Calculated properties

Calculations on orthorhombic potassium sulfide K2S3 (Cmc21) (+2.4% [100] uniaxial strain, lateral dimensions fixed) with PBEsol+D3(BJ) yield a calculated smallest direct gap of 1.277 eV.
With PET-OMat-S (machine-learned potential), we obtain for trigonal rubidium cobalt chromium fluoride RbCoCrF6 (P312) a volume of 17.2 Å³/atom.
Calculations on tetragonal Ag5Li3 intermetallic (P4/mmm) (external pressure of 12 GPa) with HSE06 yield a density of states within about 0.2 eV of the Fermi level of 0.241 states/eV per atom.
With SevenNet-0 (machine-learned potential), we obtain for cubic VMnFeGa intermetallic (F-43m) a volume of 11.9 Å³/atom.
Calculations on tetragonal Ti8V intermetallic (I4/mmm) with SG4 yield a density of states within about 0.2 eV of the Fermi level of 2.056 states/eV per atom.
Calculations on orthorhombic magnesium gallium telluride MgGa2Te4 (Ama2) with r2SCAN yield an energy of formation of -0.57 eV/atom.
With r2SCAN, we obtain for tetragonal V7Ru intermetallic (I4/mmm) a density of states within about 0.2 eV of the Fermi level of 1.088 states/eV per atom.
Calculations on Ga3BN3P (Cm) with PBEsol yield a calculated band gap of 0.00 eV.
With PBEsol, we obtain for rhombohedral yttrium phosphide Y4P3 (R-3m) (external pressure of 4 GPa) a volume of 22.9 Å³/atom.
Calculations on Cd4SSe2Te (P-4m2) (+0.5% uniaxial strain along [001]) with HSE06 yield a calculated band gap of 1.34 eV.
Calculations on rhombohedral Sc4Co2PdZn intermetallic (R-3m) (opposite spins on successive (10-10) layers) with r2SCAN yield a net moment of 0.00 μB/atom.
Calculations on a free-standing 2D crystal of Ge2Bi2Se5 (ε_biax = +1% in plane) with TPSS yield a hole mass (harmonic mean over directions) of 0.938 m_e, an energy relative to the unstrained cell of 1.402 meV/atom and a mean in-plane stress, positive in tension of 1.363 N/m.